Simulation summary

compound	symmetry	case	theory	remark	result
cubic Y2O3	Ia-3	vacancy of O next to a vacancy of Y, in its lowest form at each charge	r2SCAN	not checked against measurements	lowest principal value of the defect elastic dipole, q = -1, Fermi energy at the valence-band maximum (expansion positive) -0.6 eV; intermediate principal component of the defect elastic dipole in charge state -1, Fermi energy at the valence-band maximum, positive for a defect that expands the host 9.4 eV; elastic dipole tensor, max. principal value (q = -1, E$_{F}$ at VBM, > 0 for expansion) 10.6 eV
scission of AlH$_{2}$Cl* into AlH$_{2}$* and Cl* on γ-TiAl(110) terminated by Al	-	-	RPBE//rev-vdW-DF2	a bond is so stretched that an adsorbate may be little more than its pieces	E$_{TS}$ − E$_{IS}$, with the adsorbed reactant as initial state 0.52 eV
Si_ad on Co(0001)	-	-	rev-vdW-DF2	this method missed its lab check	E$_{f}$ (vs. SiH$_{4}$(g), H$_{2}$(g)) -0.60 eV
bare molybdenum(110)	-	benzenethiol adsorbed, 1.12 nm² surface unit cell	r2SCAN+rVV10	-	minimum S(molecule)–Mo(surface) distance 2.43 Å; minimum C(molecule)–Mo(surface) distance 2.19 Å; largest relative increase in intramolecular C–C bond length on adsorption 5 %; net molecular charge in the adsorbed state (Bader partitioning) -1.35 e
ZnEt2 adsorbed on fluorinated monoclinic HfO2(001), with 7.6 bridging F per nm²	-	coverage 0.95 per nm², intact	RPBE-D3//r2SCAN+rVV10	not checked against measurements; one of several forms of this termination; the surface is metastable, as it has a lower form	adsorption energy E$_{ads}$ (negative = exothermic) -0.74 eV
HfSiO4	I41/amd	Ru on Hf's site	r2SCAN	-	net atomic charge of Ru from Bader analysis, defect charge state +2 2.26 e; net atomic charge of Ru from Bader analysis, defect charge state +1 2.20 e; net atomic charge of Ru from Bader analysis, defect charge state -1 1.88 e; net atomic charge of Ru from Bader analysis, defect charge state -4 0.25 e
amorphous ternary oxide containing gallium and zinc in a mole ratio of 1 to 5	-	O atom (bonded to 4 Zn; 3.66 Å from the defect) at an O vacancy holding one H (charge -1; as H on metal; the missing O was bonded to 4 Zn; nearest metals Zn at 1.4 Å, Zn at 1.6 Å, Zn at 1.8 Å, Zn at 2.2 Å and Zn at 3.6 Å)	r2SCAN	such values missed their lab check; a learned potential made the glass; metals trap two of the electrons, and in HSE06 such forms are almost never as stable as charge +1	nuclear quadrupole coupling constant C_Q of ¹⁷O -3.04 MHz; asymmetry η$_{Q}$ of the quadrupole coupling tensor 0.17
La-doped tetragonal (P42/nmc) Hf$_{0.5}$Zr$_{0.5}$O$_{2}$ with La on 6.25% of cation sites and compensating vacancies on 1.56% of O sites	-	Hf$_{15}$Zr$_{15}$La$_{2}$O$_{63}$ SQS supercell, one configuration, matched to the polar phase's (111) plane at -1% biaxial strain, own lowest-energy orientation	LDA	the same calculation in r2SCAN+rVV10 missed its lab check; the tetragonal cell is distorted, and is tetragonal only on average	ΔE relative to the polar Pca2_1 film -2.1 meV per formula unit
an adlayer of CN on Hf/N-terminated HfN(100)	-	1.03 nm² cell	rev-vdW-DF2	-	work function of the adsorbate-covered surface at 8.8 per nm² 6.87 eV; average net Bader charge on each adsorbate at 8.8 nm^-2 -0.66 e; work function of the adsorbate-covered surface at 11.7 per nm² 7.64 eV; average net Bader charge on each adsorbate at 11.7 nm^-2 -0.63 e
cubic Rh-Al compound RhAl	Pm-3m	oxygen atoms inserted at random interstitial positions, defect-to-lattice-site ratio 11.8:100	r2SCAN on PBEsol geometries	not fully relaxed	density of states at the Fermi level 0.29 states/(eV atom)
the transition state for diffusion of N into the Al-terminated θ-CuAl2(001) surface	-	the most weakly bound atom of an adsorbed layer of 9.6 N atoms/nm² (7 per cell), with the others left on the surface, between its most stable site on the surface and that up to 2.15 Å deep	rev-vdW-DF2	the layer reconstructs the surface, and other reconstructions may be lower; a whole plane shifted sideways, so it may depend on the slab's size	vibrational wavenumber of N in the frozen host (lower of two modes normal to the path) 307 cm^-1; ν$_{⊥}$(N) (higher of two modes perpendicular to the path, fixed host) 664 cm^-1
adsorbed cyclo[C(CH(CH$_{3}$)$_{2}$)CH$_{2}$CH$_{2}$C(CH$_{3}$)CHCH] on the Ru(10-15) surface	-	-	rev-vdW-DF2	this method missed its lab check on binding energies	ΔG$_{ads}$ (harmonic approximation, 200 °C, 10 Pa) -1.84 eV; ΔG$_{ads}$ (harmonic approximation, 300 °C, 10 Pa) -1.53 eV; ΔG$_{ads}$ (harmonic approximation, 400 °C, 10 Pa) -1.22 eV